Calculated properties

crystal & symmetry & method & remark & ΔH$_{mix}$ relative to LaN (Fm-3m) and YN (Fm-3m) [meV/atom] \\
\hline
LaY3N4 & Pm-3m & PET-OMat-S (machine-learned potential) & - & 66.19 \\
La3YN4 & Pm-3m & PBEsol & doubtful: the cell and its end members may not have kept one structure & 59.42 \\